DFT results

RPBE//r2SCAN+rVV10 predicts that the reaction Hf* + 4 F* + 3 HI(g) → Hf vacancy + HfFI3(g) + 3 HF(g) at a top Hf atom (originally bonded to 6 F) on amorphous HfF4 (a-HfF4) (1.39 nm² supercell) (remark: r2SCAN+rVV10 missed its lab check on which materials etch; one site of one small amorphous model) has an overall reaction energy per atom removed of 1.81 eV.
ωB97M-V//r2SCAN+rVV10 predicts that the etch reaction ZrF4(s) + Hdmae(g) → ZrF3(dmae)(g) + HF(g) (dmae = 2-dimethylaminoethoxide) of bulk ZrF4 (space group C2/c) (remark: only r2SCAN+rVV10 has a lab check's verdict) has an overall reaction energy per atom removed of 2.31 eV.
HSE06-D3(BJ)//r2SCAN+rVV10 predicts that the reaction Al* + 3 F* + 2 HNMe2(g) → Al vacancy + AlF(NMe2)2(g) + 2 HF(g) at a top Al atom (originally bonded to 2 O and 2 F) on amorphous Al2O3 with 7.2 F per nm² (1.11 nm² cell) (remark: r2SCAN+rVV10 missed its lab check on which materials etch; one patch of a glass that a learned potential made; the surface is metastable, as it has a lower form) has an overall reaction energy per atom removed of 5.09 eV.
RPBE//r2SCAN+rVV10 predicts that the reaction Al* + 3 F* + 3 HCOOH(g) → Al vacancy + Al(HCOO)3(g) + 3 HF(g) at a top Al atom (originally bonded to 5 F) on five-coordinate site of α-AlF3(01-12) (1.92 nm² supercell) (remark: r2SCAN+rVV10 missed its lab check on which materials etch) has an overall reaction energy per atom removed of 3.61 eV.
ωB97M-V//r2SCAN+rVV10 predicts that the reaction Hf* + 4 F* + 4 Ga(NMe2)3(g) → Hf vacancy + Hf(NMe2)4(g) + 4 GaF(NMe2)2(g) at a top Hf atom (originally bonded to 6 F) on HfF4(100) (1.52 nm² cell) (remark: r2SCAN+rVV10 missed its lab check on which materials etch) has an overall reaction energy per atom removed of 5.61 eV.
rev-vdW-DF2//r2SCAN+rVV10 predicts that the reaction Ga* + 3 F* + 2 Hhfac(g) → Ga vacancy + GaF(hfac)2(g) + 2 HF(g) at a top Ga atom (originally bonded to 5 F) on amorphous GaF3 (a-GaF3) (1.39 nm² supercell) (remark: r2SCAN+rVV10 missed its lab check on which materials etch; one site of one small amorphous model) has an overall reaction energy per atom removed of 1.67 eV.
rev-vdW-DF2//r2SCAN+rVV10 gives the reaction Hf* + 4 Htfac(g) → Hf vacancy holding 4 H + Hf(tfac)4(g) (tfac = trifluoroacetylacetonate) at a top Hf atom (originally bonded to 5 O) on bare amorphous HfO2 (1.19 nm² cell) (remark: r2SCAN+rVV10 missed its lab check on which materials etch; one patch of a glass that a learned potential made) an overall reaction energy per atom removed of -3.66 eV.
ωB97M-V//r2SCAN+rVV10 predicts that the etch reaction YF3(s) + C2H6(g) → YF2(C2H5)(g) + HF(g) of bulk crystalline YF3 (space group Pnma) (remark: only r2SCAN+rVV10 has a lab check's verdict) has an overall reaction energy per atom removed of 7.52 eV.